Task: estimate the LC-ωPBE-D3(BJ)/SMD//B3LYP-D4 result for the Hf(OH)<sub>3</sub>-NHHf(OH)<sub>3</sub> + H<sub>3</sub>PO<sub>4</sub> reaction in water (Hf–N cleavage, cluster model of an oxidized Hf nitride surface) (3 further explicit waters, etchant at 1 mol/L, a path on which the metal first binds the new group) (remark: this method missed its lab check; no saddle was found, so a constrained structure stands in for it; includes the metal's uptake of water; the metal may hold too few waters; forms with a further bridge, which can be much lower, were left out).
Answer: ΔG of TS2 vs. separated reactants (Hf–N cleavage, 25 °C) -141.2 kJ/mol

Task: estimate the ωB97M-V/SMD//B3LYP-D4 result for the HF<sub>2</sub>⁻-induced splitting of the Si–N bond of the water-solvated silicon nitride cluster Si(NH<sub>2</sub>)<sub>2</sub>(OH)-N(SiH<sub>3</sub>)<sub>2</sub> (3 further explicit waters, etchant at 1 mol/L, associative path) (remark: this method missed its lab check; in ωB97M-V/SMD it lies below a neighboring minimum, so is no barrier from that side).
Answer: ΔG(TS2, 2 H transfers) vs. separated reactants at 25 °C 24.1 kJ/mol

Q: What does PBE0-D3(BJ)/SMD//B3LYP-D4 give for the Si–O bond-breaking reaction of the SiO<sub>2</sub> model cluster Si(OSiH<sub>3</sub>)<sub>2</sub>(OH)-OSiH<sub>3</sub> with HF and AcOH in water (3 further explicit waters, etchant at 1 mol/L, its parts already together, associative path) (remark: this method missed its lab check; in ωB97M-V/SMD it lies below a neighboring minimum, so is no barrier from that side)?
A: The Gibbs free energy of the second transition state (H transfer) relative to the separated reactants at 25 °C is 46.0 kJ/mol and the relative Gibbs energy of TS3 (Si-O scission, 25 °C, separated reactants = 0) is 49.0 kJ/mol.

Q: What does LC-ωPBE-D3(BJ)/SMD//B3LYP-D4 give for HF/H<sub>3</sub>PO<sub>4</sub>-induced Si–O scission in Si(OSiH<sub>3</sub>)(OH)<sub>2</sub>-OSiH<sub>3</sub> (a cluster mimicking SiO<sub>2</sub>) in aqueous medium (3 further explicit waters, etchant at 1 mol/L, its parts already together, associative path) (remark: this method missed its lab check; in ωB97M-V/SMD it lies below a neighboring minimum, so is no barrier from that side)?
A: The Gibbs free energy of the second transition state (H transfer) relative to the separated reactants at 25 °C is 38.0 kJ/mol.

Task: estimate the LC-ωPBE-D3(BJ)/SMD//B3LYP-D4 result for the cleavage of the Hf–O bond by H<sub>2</sub>O<sub>2</sub> (O–O bond retained) in water for the Hf(OH)<sub>2</sub>F-OHf(OH)<sub>3</sub> cluster model of HfO<sub>2</sub> (3 further explicit waters, etchant at 1 mol/L, a path on which the metal first binds the new group) (remark: this method missed its lab check; in ωB97M-V/SMD it lies below a neighboring minimum, so is no barrier from that side; includes the metal's uptake of water; the metal may hold too few waters; forms with a further bridge, which can be much lower, were left out).
Answer: Gibbs free energy of the second transition state (H transfer) relative to the separated reactants at 25 °C -82.0 kJ/mol and Gibbs energy of the fourth transition state relative to the separated reactants (Hf-O forms and H transfer, 25 °C) -63.2 kJ/mol

Q: What does LC-ωPBE-D3(BJ)/SMD//B3LYP-D4 give for aqueous acid attack by H<sub>3</sub>O⁺ on cluster-modeled GaAs (GaCl<sub>2</sub>(H<sub>2</sub>O)-AsH<sub>2</sub>) with hydrolytic Ga-As bond rupture (3 further explicit waters, etchant at 1 mol/L, hydrolysis) (remark: this method missed its lab check; in ωB97M-V/SMD it lies below a neighboring minimum, so is no barrier from that side; includes the metal's uptake of water; the metal may hold too few waters)?
A: The ΔG of TS2 vs. separated reactants (Ga–As cleavage, 25 °C) is 22.8 kJ/mol.

Task: estimate the ωB97M-V/C-PCM//B3LYP-D4 result for the Si-N bond-breaking reaction in wet etching of silicon nitride by aqueous HF plus H<sub>3</sub>O⁺ (cluster model Si(OH)F<sub>2</sub>-NHSiH<sub>3</sub>) (3 further explicit waters, etchant at 1 mol/L, its parts already together, associative path) (remark: this method missed its lab check; in ωB97M-V/SMD it lies below a neighboring minimum, so is no barrier from that side).
Answer: ΔG(TS2, 2 H transfers) vs. separated reactants at 25 °C 21.2 kJ/mol

Q: What does LC-ωPBE-D3(BJ)/SMD//B3LYP-D4 give for the aqueous cleavage of the Si-N bond of Si(CH3)(NH2)2-NHSiH3 (a cluster model of SiCN) by HF with H3O⁺ (3 further explicit waters, etchant at 1 mol/L, its parts already together, associative path) (remark: this method missed its lab check; in ωB97M-V/SMD it lies below a neighboring minimum, so is no barrier from that side)?
A: The ΔG(TS2, 2 H transfers) vs. separated reactants at 25 °C is -59.1 kJ/mol and the G(TS3, H transfer) − G(isolated reactants) at 25 °C is -57.1 kJ/mol.